{"compound": "Ga2PSb", "space_group": "#160", "system": "gallium-site mercury (Hg_Ga) (next to 1 P and 3 Sb), 1-in-16 replacement", "method": "PBEsol", "calculated HOMO-LUMO gap [eV]": 0.000}
{"compound": "In3GaP2As2", "space_group": "Amm2", "method": "PBE", "calculated HOMO-LUMO gap [eV]": 0.125}